Pt(111), with a quarter layer of O in fcc hollows (2×2), surface Pt atom (bonded to 9 Pt; 1.3 Å below the surface's top heavy atom; one of 4 alike)
functional: RPBE ΔSCF on r2SCAN+rVV10 geometries
core-level Pt 4f7/2 binding energy (from the Fermi level, calibrated to one measured line): 70.62 eV
core-level Pt 4f7/2 binding-energy shift (relative to the substrate's own line): -0.45 eV

Ru(0001) with one hcp-bound O atom per four top-layer Ru atoms (2×2 periodicity), Pt atom (in C8H13Pt; bonded to 7 C, and to 2 Ru of the surface) of the adsorbed product of the step Pt(MeCp)Me3 → Pt(MeCp)Me2* + Me*, coverage 0.99 per nm²
functional: PBEsol ΔSCF on r2SCAN+rVV10 geometries
remark: its lab check passed, but had no case like this; its calibration, in a metal, may not carry over; the product may have lower forms; less sure for a transition metal in a compound
core-level Pt 4f7/2 binding energy (from the Fermi level, calibrated to one measured line): 72.49 eV

bare Mo(110), Pt atom (bonded to 3 C, and to 3 Mo of the surface) of intact adsorbed Pt(MeCp)Me3, coverage 0.89 per nm²
functional: PBEsol ΔSCF on r2SCAN+rVV10 geometries
remark: its lab check passed, but had no case like this; partly dissociated, with a bond stretched by over 18%; its calibration, in a metal, may not carry over; less sure for a transition metal in a compound
core-level Pt 4f7/2 binding energy (from the Fermi level, calibrated to one measured line): 72.27 eV

bare Ir(111), Pt atom (in C8H13Pt; bonded to 4 C, and to 3 Ir of the surface) of the adsorbed product of the step Pt(MeCp)Me3 → Pt(MeCp)Me2* + Me*, coverage 0.98 per nm²
functional: r2SCAN ΔSCF on r2SCAN+rVV10 geometries
remark: its lab check passed, but had no case like this; its calibration, in a metal, may not carry over; the product may have lower forms; less sure for a transition metal in a compound
core-level Pt 4f7/2 binding energy (from the Fermi level, calibrated to one measured line): 72.13 eV

gaseous (1,5-cyclooctadiene)dimethylplatinum (PtMe2(cod)), Pt atom (bonded to 6 C), isolated molecule
functional: r2SCAN ΔSCF on r2SCAN+rVV10 geometries
remark: its lab check passed, but lacked some of these elements; its calibration, in a metal, may not carry over; less sure for a transition metal in a compound
core-level Pt 4f7/2 binding energy (from the vacuum level, calibrated to one measured line): 78.23 eV

gaseous bis(acetylacetonato)platinum (Pt(acac)2), Pt atom (bonded to 4 O), isolated molecule
functional: PBEsol ΔSCF on r2SCAN+rVV10 geometries
remark: its lab check passed, but lacked some of these elements; its calibration, in a metal, may not carry over; less sure for a transition metal in a compound
core-level Pt 4f7/2 binding energy (from the vacuum level, calibrated to one measured line): 78.05 eV

bare (010) surface of NiSi (space group Pnma, b < a and b < c), Pt atom (bonded to 4 C, and to Si of the surface) of intact adsorbed Pt(MeCp)Me3, coverage 0.89 per nm²
functional: r2SCAN ΔSCF on r2SCAN+rVV10 geometries
remark: its lab check passed, but had no case like this; the thin slab distorts; the surface is metastable, as it has a lower form; partly dissociated, with a bond stretched by over 18%; its calibration, in a metal, may not carry over; at best metastable, as a reacted form is lower; less sure for a transition metal in a compound
core-level Pt 4f7/2 binding energy (from the Fermi level, calibrated to one measured line): 73.07 eV